Compound; Space group; Case; Method; Electronic DOS in a window of about ±0.4 eV centered on the Fermi energy [states/eV per atom]; Spin polarisation near the Fermi level [%]; Maximum local spin moment [Bohr magnetons]
trigonal CoAg2Al3; P3m1; magnetic ordering: ferromagnetic; BLYP; 0.562; -28.99; 1.021